Computed values

| Crystal | Symmetry | Theory | G [GPa] | Modulus of elasticity in tension [GPa] | Poisson's ratio ν | Density [g/cm³] | Modulus of hydrostatic compression [GPa] | Universal anisotropy index (5G_V/GR + KV/KR − 6) |
|---|---|---|---|---|---|---|---|---|
| VLa2LiO6 | No. 2 | r²SCAN | 44.2 | 116 | 0.31 | 5.13 | 102 | 0.55 |
| LaCrOSe2 | C2/m | r²SCAN | 52.2 | 133 | 0.27 | 6.32 | 95.2 | 0.12 |
| Ag3MgCa2 | No. 194 | r²SCAN | 20.5 | 54.3 | 0.32 | 5.20 | 50.4 | 0.37 |
| Ni3ZnB4O10 | No. 1 | r2SCAN+U | 57.6 | 153 | 0.33 | 4.35 | 137 | 1.6 |
| Ga2Ca2BaGe2 | No. 71 | r²SCAN | 37.7 | 89.9 | 0.19 | 4.52 | 48.5 | 0.08 |
| magnesium metaborate (MgB2O4) | No. 15 | r²SCAN | 102 | 253 | 0.25 | 3.33 | 157 | 1.4 |
| GaIrRhCa2 | No. 44 | r²SCAN | 39.2 | 103 | 0.32 | 7.27 | 89.5 | 0.71 |
| Au8Ni4Y | No. 139 | r²SCAN | 42.1 | 115 | 0.36 | 15 | 141 | 0.47 |